NaCl-type neptunium nitride; r2SCAN (remark: doubtful); atomic volume 15.2 Å3/atom